Computed values

We ran r2SCAN+rVV10 on Rb4HoTm3Se8 (R-3m) and found that its nearest neighbours (Tm–Se) is 2.84 Å, its nearest neighbours (Ho–Se) is 2.86 Å and its nearest neighbours (Rb–Se) is 3.38 Å.
We ran r2SCAN+rVV10 shifted to the HSE06 gap on cesium promethium bismuth telluride (Cs3PmBi2Te6) (C2/m) (remark: 4f levels left out) and found that its calculated onset above band gap is 0.17 eV, its onset of direct absorption at 10 per μm is 2.53 eV, its direct absorption at 589 nm is 0.00 per μm and its efficiency of an ideal solar cell 0.5 μm thick by direct absorption is 12.3 %.